Computed values

formula & space group & system & theory & cleavage stress σ at an opening of 2.2 Å (unrelaxed) [GPa] \\
\hline
cubic Cu & Fm-3m & (111) cleavage with Fe replacing Cu atoms at the fracture plane, 4.52 Fe per nm² or 1 per 4 primitive cells of the plane, neutral cell, cut between atomic planes 2.06 Å apart & DFT-r2SCAN & 4.16 \\